Computed values

## Ag2RhCl6 [No. 148], 2D form, 2L
HSE06+D3(BJ) results
WF: 7.61 eV

## Sc5CuS8 [No. 216], neutral Sc vacancy defect (6-fold site), supercell size: 28 atoms
DFT-LDA results
remark: doubtful
M_tot per cell: 0.003 Bohr magnetons
maximum local spin moment: 0.001 Bohr magnetons

## Pd7In [No. 139], (100) face, 7.8 Å thick layer
SG4 results
electronic density of states near the Fermi level (within about 0.2 eV): 1.346 states/eV per atom

## TiV2Cr [No. 123], (110) face, 8.3 Å thick layer
HSE06 hybrid DFT results
WF: 4.65 eV

## InAl2As3 [P3m1], Ge substituting for As (site 2 of 6), 1 in 24
r2SCAN meta-GGA results
unit-cell parameter a: 4.094 Å
lattice constant c: 20.37 Å
mean dopant–neighbour distance over the 4 closest atoms: 2.489 Å
relative change in volume per atom: 0.007 %

## D0c Pt3Al, substitutional Ag impurity at the Al site, 1 of 8 replaced
DFT (PBEsol) results
substitution energy E_sub: 3.34 eV

## Sr2NiGe2 [No. 12], (010) face, 8.6 Å thick layer
DFT (PBEsol) results
electronic density of states near the Fermi level (within about 0.2 eV): 0.576 states/eV per atom

## Cu2HgGeS3Se [No. 8], (010) face, 7.8 Å thick layer
HISS results
ionization potential: 6.82 eV

## Cu3AgBi2O6 [No. 14]
DFT (PBEsol) results
K0: 115 GPa

## MgAlB4 [No. 191], substitutional Tl impurity at the Al site, 1 of 4 replaced
revTPSS results
electronic density of states near the Fermi level (within about 0.4 eV): 0.141 states/eV per atom

## Ga2AlAs3 [No. 146], substitutional Sn impurity at the Al site (site 1 of 2), 1 of 8 replaced
HSE06 hybrid DFT results
remark: doubtful
substitution energy E_sub: 2.24 eV

## Rh4CuZnGa2 [No. 123], substitutional Sn impurity at the Ga site (site 2 of 2), 1 of 8 replaced
DFT (PBEsol) results
electronic density of states near the Fermi level (within about 0.4 eV): 0.610 states/eV per atom

## ordered Ga1.5Al0.5NP [No. 160], (11-20) face, 3.5 Å thick layer
r2SCAN meta-GGA results
surface energy per unit area: 0.46 J m-2

## Ba2Sr3Pd [No. 71], (010) face, 11.9 Å thick layer
rev-vdW-DF2 results
remark: doubtful: it includes the strain energy of another functional's geometry
surface energy per unit area: 0.42 J m-2

## CaYO2Cl [C2/m], (010) surface, 7.9 Å film
HSE06 hybrid DFT results
conduction band minimum below the vacuum level: 1.29 eV

## Ba2AgB2O6 [No. 12], substitutional Si impurity at the B site, 1 of 6 replaced
MACE-MPA-0 (machine-learned potential) results
substitution energy E_sub: -0.25 eV

## TaNbO5 [No. 9], neutral interstitial H, supercell size: 28 atoms
DFT (PBEsol) results
computed largest spacing between adjacent energy levels near the Fermi level: 2.659 eV
computed electronic gap between occupied and empty levels: 0.251 eV

## nickel diselenide [No. 164]
optB86b-vdW results
electronic density of states near the Fermi level (within about 0.2 eV): 0.490 states/eV per atom
Fermi-surface average of vF: 5.109 10⁵ m/s

## IrN2 [P21/c], (010) surface, 9.8 Å film
DFT-LDA results
computed band gap Eg: 0.00 eV

## Sc6InN7 [No. 148], neutral interstitial O, supercell size: 28 atoms
r2SCAN meta-GGA results
maximum displacement of a host atom from its unrelaxed position: 0.411 Å

## HfZrMoZn [P4mm], neutral Zr-on-Zn antisite, 32-atom cell, from the pure elements
DFT (PBEsol) results
formation energy E_f: 1.24 eV

## LuCu2Si2 [No. 139], neutral Si vacancy defect, supercell size: 25 atoms
r2SCAN-L results
electronic density of states near the Fermi level (within about 0.4 eV): 0.291 states/eV per atom

## MnPd4Al5 [No. 123], (101) face, 11.8 Å thick layer
DFT-LDA results
magnetization M: 0.18 Bohr magnetons per atom

## Sc4Rh2AuCu [R-3m], (10-10) surface, 4.0 Å film
r2SCAN meta-GGA results
surface energy per unit area: 1.52 J m-2